- Si(100)-(2×1), with one OH and one H on each dimer, and every OH on the same side of the row, recoil ejection of H from the surface, outermost H coordinated to 1 O of the surface, kicked straight out along the normal, lateral cell area 1.18 nm², 0 K: r2SCAN+rVV10 on r2SCAN geometries (remark: the same calculation in r2SCAN missed its lab check on differences between elements' cohesive energies) unrelaxed binding energy of H (cost of removal as a neutral atom, all atoms fixed) 4.61 eV